Simulation summary

Compound  Symmetry  Method  Result
cubic Ga₂₇As₂₆Te  F-43m, cubic  DFT (r2SCAN)  D_calc 5.26 g/cc; formation energy ΔEcp relative to the most competing phases 23 meV/atom; cohesive energy of the solid 3.27 eV per atom; density of states at the Fermi level 0.10 per eV per atom
rhombohedral Ba₂AuO₂I  R-3m, rhombohedral  r²SCAN+rVV10  D_calc 6.18 g/cc; formation energy ΔEcp relative to the most competing phases 22 meV/atom; cohesive energy of the solid 4.67 eV per atom